First-principles data

CsSnSb (C2/m), (110) surface, 8.4 Å film / hybrid DFT (HSE06) / conduction band minimum below the vacuum level: 3.00 eV
rhombohedral Ba<sub>2</sub>PI (No. 166), (11-20) face, 11.7 Å thin film / vdW-DF3-opt2 / conduction band minimum below the vacuum level: 2.43 eV
monoclinic LaCa<sub>2</sub>SbO<sub>6</sub> (No. 14), (0 0 1) face, 4.1 Å thin film / r2SCAN+D4 / conduction band minimum below the vacuum level: 1.70 eV
GaF3 (R-3c), (10-10) surface, 4.3 Å film / DFT (PBEsol) (remark: doubtful: the cells may differ in a second way, such as a distortion that only some of them made, so their differences needn't come from the stated change) / conduction band minimum below the vacuum level: 5.25 eV